First-principles data

Si₃Y in No. 139, Mo(Y) (12-fold site), 1 out of 8 | PBEsol | substitutional energy 3.10 eV
NbW3 in Fm-3m, (110) surface, 6.7 Å film | r2SCAN | electron work function 4.79 eV